{"formula": "amorphous SiO2 with 4.1 OH per nm²", "case": "reaction Mo(cht)(CO)3 → Mo(cht)(CO)2* + CO (Mo(cht)(CO)3 = tricarbonyl(cycloheptatriene)molybdenum), 1.45 nm² cell", "xc": "ωB97M-V//r2SCAN+rVV10", "remark": "r2SCAN+rVV10 missed its lab check on barriers; one patch of a glass that a learned potential made; the slab has a lower form", "activation barrier (from the adsorbed state) [eV]": 1.51, "transition-state energy (relative to the separated reactants) [eV]": 0.35}
{"formula": "Si(100)-(2×1):H with one H on each dimer atom", "case": "etch step (*O)(*Si)(*SiH)SiF + HF(g) → (*O)(*Si)SiF2 + *SiH2 (HF breaking the Si-Si dimer bond; O inserted in one of its back bonds), surface unit cell of 1.18 nm²", "xc": "HSE06-D3(BJ)//r2SCAN+rVV10", "remark": "r2SCAN+rVV10 missed its lab check on barriers", "activation barrier (from the adsorbed state) [eV]": 1.59, "transition-state energy (relative to the separated reactants) [eV]": 1.27, "reverse barrier [eV]": 3.01}